[r²SCAN] orthorhombic HfWTi2Si4 (Pmm2): computed energy band gap = 0.00 eV
[LDA] SrCrF6 (R-3m) (remark: doubtful: it includes the strain energy of another functional's geometry): ΔE_f = -3.23 eV per atom